First-principles data

* Sr6TiRu2O12 in C2/m, no. 12: r2SCAN meta-GGA elastic shear modulus 78.8 GPa, Young's modulus 199 GPa, Poisson's ratio ν 0.27, mass per unit volume 5.61 g/cm^3, bulk modulus under hydrostatic loading 142 GPa, elastic anisotropy index Aᵁ 0.20